compound & space group & system & method & remark & result \\
\hline
TiTaN$_{2}$ & I4$_{1}$/amd & vanadium replacing tantalum, alloy with ordered site occupancies & RPBE on r2SCAN geometries & not checked against measurements & V impurity formation energy, referenced to bulk V and bulk Ta -0.12 eV \\
a bilayer of α-In2Se3-type In2Te3 (fourfold side down) in AbBcA CbBaC stacking & - & sites lettered from the bottom, anions in capitals & DFT-LDA & not checked against measurements; rough, as the gap is nearly or fully closed; a layer's own planes slip at some shifts, so it may keep its form only by symmetry & VB edge position relative to E$_{vac}$ on the upper side -5.619 eV; E$_{CBM}$ − E$_{vac}$ (top side) -5.579 eV \\
silicon dioxide & P4$_{2}$/mnm & brittle cleavage parallel to the (100) crystallographic plane, tetragonal rutile structure, split between adjacent oxygen planes spaced 0.47 Å apart & DFT (r2SCAN) & on a k-mesh that may miss the band edges & calculated band gap at a rigid opening of 1.4 Å 4.49 eV; calculated band gap at a rigid opening of 1.9 Å 4.16 eV; calculated band gap at a rigid opening of 2.6 Å 4.08 eV; calculated band gap at a rigid opening of 3.6 Å 4.07 eV \\
F at the [1$\bar{2}$10](20$\bar{2}$1) STGB in hcp Ru (tilt axis [1$\bar{2}$10], boundary plane (20$\bar{2}$1)) & - & Ru substitutional site, 0.8 Å off the boundary plane, 1 solute/0.72 nm² & DFT (r2SCAN) & this method missed its lab check & solute segregation energy, referenced to a substitutional site in bulk Ru (negative values favour segregation) -1.36 eV \\
wurtzite beryllia & P6$_{3}$mc & fluorine replacing oxygen (FO), total spin moment of 0 μB in the -1 charge state and 1 μB in the -2 charge state & hybrid DFT (HSE06) & one charge is never the lowest (negative U); from an extrapolated curve; such barriers missed their lab check, and real ones can be far lower & Marcus-theory energy barrier to electron capture, initial charge -1 0.37 eV \\
β-Si$_{3}$N$_{4}$(0001) with a NH$_{2}$ coverage of 6.0 nm⁻² and a NH coverage of 6.0 nm⁻² & - & etch step (*N)2(*NH)Si(NH2) + HF(g) + HF(g) → (*N)2(*NH)SiF + HF(g) + NH3(g) (HF replacing NH2, with a second HF as the proton's relay), A = 1.50 nm² per surface cell & rev-vdW-DF2//r2SCAN+rVV10 & not checked against measurements; a proton is already shared or passed in the adsorbed state & coadsorption energy of the two molecules before reaction (negative = bound) -1.58 eV \\
one Br atom on free-standing single-layer 1H-MoS$_{2}$ with an opposite-face S divacancy of minimal separation & - & - & transition-state theory on RPBE-D3(0) on r2SCAN+rVV10 geometries & not checked against measurements; bonds of the sheet break open; new bonds form within the sheet; the atom probably desorbs more easily than it passes; rough, by a factor of ten or more; no tunnelling & log₁₀ of the rate in s⁻¹ of crossing the membrane's permeation barrier from the landing site (T = 25 °C) -55.9; log₁₀ of the rate in s⁻¹ of crossing the membrane's permeation barrier from the landing site (T = 400 °C) -17.8 \\
Ni(iPr-amd)2 adsorbed on Al/Ni-terminated NiAl(110) precovered with 2.4 CH3 per nm² & - & 1.64 nm² cell, iPr-amd: N,N'-diisopropylacetamidinate & rev-vdW-DF2 & this method missed its lab check on clean surfaces & surface binding energy of the adsorbate, E$_{b}$ (negative if bound) -2.44 eV \\
HCl adsorbate on the RhAl(110) slab with mixed Al–Rh termination and a pre-existing P adlayer of 7.9 atoms/nm² & - & lateral cell area: 1.01 nm² & optB88-vdW//rev-vdW-DF2 & the same calculation in rev-vdW-DF2 missed its lab check on clean surfaces; the layer has a lower arrangement that the search missed; the search may have missed a lower arrangement of the layer & surface binding energy of the adsorbate, E$_{b}$ (negative if bound) -0.43 eV \\
bare α-Al2O3(0001) & - & ordered monolayer of the carboxylic acid C12H25NO2 (R-COOH → RCOO* + H*, R = 11-aminoundecyl, H* on a surface anion), 5.11 molecules per nm², 1 per cell & optB88-vdW on rev-vdW-DF2 geometries & this kind of calculation missed its lab check; such changes were mostly too negative & work function shift ΔΦ on coating (vacuum-level step, excluding band bending) -0.53 eV \\
Ru diffusion along the coincident-site Rh(111)/Si$_{3}$N$_{4}$(0001) heterointerface (β-Si$_{3}$N$_{4}$) & - & 25:3 coincidence cell, rotation angle 30°, Si$_{3}$N$_{4}$ strained by 2% and 2% & RPBE & the same calculation in r2SCAN missed its lab check; an idealized interface; not relaxed in its magnetic state & activation energy in the easiest direction minus the bulk value -0.86 eV; activation energy in the easiest direction minus the bulk value, plus the segregation energy -0.93 eV \\
Si(100)-(2×1), with one H on each dimer atom & - & loss peak (mostly the Si-H stretch of SiH bonded to three Si) in the infrared difference spectrum (after less before, reacting groups only, field normal to the surface, 20 cm-1 line width) of the step Si-H* + Mo(NtBu)2(NMe2)2 → Si-Mo(NtBu)2(NMe2)* + HNMe2, 1.2 nm² cell & r2SCAN+rVV10 & not checked against measurements; the product may have lower forms & IR intensity loss per cell (equivalent single line of the same peak height) 70 km/mol \\
the aqueous cleavage of the Si-O bond of Si(OH)3-OSi(OH)2F (a cluster model of SiO2) by HF2⁻ & - & 3 further explicit waters, etchant at 1 mol/L, associative path & r2SCAN-D4/SMD//B3LYP-D4 & this method missed its lab check; the change with temperature is unreliable & log10 of the pseudo-first-order Eyring rate constant per bond in s⁻¹ at 80 °C and 1 mol/L etchant 4.7 \\
surface reaction CFO_ads → CF_ads + O_ads on single-crystal Ir(100) & - & - & optB88-vdW//rev-vdW-DF2 & not checked against measurements & reaction energy with each species adsorbed separately 0.03 eV \\
Pca21-phase HfO$_{2}$ doped with 3.12% Al and 3.12% Sc (cation-site basis) and containing 1.56% compensating O vacancies (O-site basis) & - & mechanically free, single Hf$_{30}$AlScO$_{63}$ SQS, monodomain, long axis as 1, polarization as 3, sign of P taken from the fluorite reference & hybrid DFT (HSE06) & not checked against measurements & piezoelectric coefficient d$_{33}$ -2.4 pm/V; piezoelectric coefficient d$_{31}$ -3.6 pm/V; piezoelectric coefficient d$_{32}$ -1.3 pm/V; piezoelectric coefficient d$_{15}$ -2.8 pm/V; piezoelectric coefficient d$_{24}$ 5.5 pm/V; effective piezoelectric coefficient d33,f of a clamped film along c -3.75 pm/V \\
amorphous InGaZnO_x (In/Ga/Zn molar ratio 1/1/2) & - & O atom (bonded to 1 In, 1 Ga and 1 Zn; 3.09 Å from the defect) at an O vacancy with one H 3.4 Å away (charge -1; as H on metal; the missing O was bonded to 1 Ga and 3 Zn; the metals nearest to the vacant site are Zn at 1.5 Å, Ga at 1.6 Å, Zn at 2.8 Å, Zn at 3.3 Å and Zn at 3.4 Å) & LAK on r2SCAN geometries & such values missed their lab check; a learned potential made the glass; metals trap two of the electrons, and in HSE06 such forms are almost never as stable as charge +1 & NQCC C_Q for ¹⁷O 3.63 MHz \\